Computed values

- ordered Ga₀.₅Al₀.₅Sb (No. 160): r2SCAN+rVV10 magnetization M 0.0 μ_B/atom
- LuAgGe (No. 189): r²SCAN magnetization M 0.0 μ_B/atom
- Hf₂Pt₃Cu (No. 99): r²SCAN magnetization M 0.0 μ_B/atom
- Zr₃Pd₄Bi₄ (No. 215): r²SCAN magnetization M 0.0 μ_B/atom
- CaCoSi₂ (No. 11): r²SCAN magnetization M 0.0 μ_B/atom
- DyCo₃NiC (No. 191): r²SCAN (remark: 4f moments left out; the magnetic order is undecided) magnetization M 0.3 μ_B/atom
- SrMn₄O₈ (No. 12): HSE06 magnetization M 0.0 μ_B/atom
- zincblende BP (No. 216): HSE06 magnetization M 0.0 μ_B/atom
- SrRh₂H₇ (No. 139): r²SCAN magnetization M 0.0 μ_B/atom
- Sr₅Ta₄O₁₅ (No. 164): HSE06 magnetization M 0.0 μ_B/atom
- KReO₄ (No. 14): r2SCAN+rVV10 magnetization M 0.0 μ_B/atom
- Pb₂CdO₂Cl₂ (No. 12): r2SCAN+rVV10 magnetization M 0.0 μ_B/atom
- Mn₇Fe (No. 229): r²SCAN magnetization M 0.6 μ_B/atom
- Ca7Hf(BO3)6 (R-3): r²SCAN magnetization M 0.0 μ_B/atom
- Mn2Sn3O8 (P63mc): HSE06 magnetization M 0.0 μ_B/atom
- Cu₂HgSiTe₂S₂ (No. 5): r²SCAN magnetization M 0.0 μ_B/atom